First-principles data

tellurium(VI) oxide in Cmcm, #63; r2SCAN+rVV10; rigidity modulus 105 GPa; Young modulus 245 GPa
P63/mmc NiAs(10-10) on P63mc AlN(11-20); r2SCAN+rVV10 (remark: this method failed a lab check: work of separation); ideal work of separation 0.988 J m⁻²
cubic CuBr(110)/cubic CsPbF3(110); r2SCAN+rVV10; ideal work of separation 0.242 J m⁻²; minimum interfacial distance 1.98 angstrom; interfacial dipole 0.545 eV
Fm-3m CdF2(111) on P63/mmc MoS2(0001); r2SCAN+rVV10 with HSE06 band edges; valence band step from the substrate to the film -3.85 eV; conduction band step from the substrate to the film -0.0669 eV
AlAs/AlAs0.875Sb0.125 on AlAs(001); HSE06+SOC; conduction band step from the first layer to the second layer -0.0481 eV; valence band step from the second layer to the first layer -0.298 eV; calculated E_g(first layer) 1.99 eV; calculated E_g(second layer) 1.65 eV
KNbO3/KTa0.25Nb0.75O3 on KTa0.25Nb0.75O3(001); a dielectric-dependent hybrid+SOC (remark: this method failed a lab check: barrier for electrons); conduction band step from the first layer to the second layer 0.0824 eV
cubic PdCu3(111)/cubic C(111), fit 4; r2SCAN+rVV10 with HSE06 band edges (remark: this method failed a lab check: a barrier's change between two metals on one substrate); electron Schottky barrier 4.22 eV; hole Schottky barrier 1.09 eV
Sc2B2O in Amm2; DFT (r2SCAN) (remark: the magnetic order is undecided); maximum atomic magnetic moment μ_max 0.15 μB; magnetization 0.10 T; magnitude of the spin polarisation P at the Fermi energy 24 %
SiO2(100) (P4_12_12) deposited on cubic GaAs(110); r2SCAN+rVV10 with HSE06 band edges; valence band step from the substrate to the film -3.47 eV; conduction band step from the substrate to the film 2.78 eV
Ta/CdZnTe2(001) interface; DFT (r2SCAN); specific interfacial energy 0.882 J m⁻²
tetragonal BaMoO4(001)/cubic CsPbCl3(100); r2SCAN+rVV10; ideal work of separation 0.482 J m⁻²; minimum interfacial distance 3.12 angstrom; interfacial dipole 0.697 eV
I41/amd ZrSiO4(100) on P21/m PbTi3O7(001); r2SCAN+rVV10; ideal work of separation 0.684 J m⁻²; minimum interfacial distance 2.06 angstrom; interfacial dipole 1.68 eV
Fm-3m LiF(100) on Pnma MgB4(001); r2SCAN+rVV10 with HSE06 band edges; valence band step from the substrate to the film -6.65 eV; conduction band step from the substrate to the film 4.52 eV
hexagonal Tm(0001)/hexagonal AlN(0001)A; r2SCAN+rVV10 (remark: this method failed a lab check: work of separation); ideal work of separation 3.60 J m⁻²
cubic BeTe(110) deposited on cubic Li2AgSb(110); r2SCAN+rVV10 with HSE06 band edges; valence band step from the substrate to the film -1.50 eV; conduction band step from the substrate to the film 0.223 eV
Fm-3m ZrN(100) on Pnma ZrPtGe(001); r2SCAN+rVV10; ideal work of separation 2.41 J m⁻²; minimum interfacial distance 2.14 angstrom; Φ(film) − Φ(substrate) -2.52 eV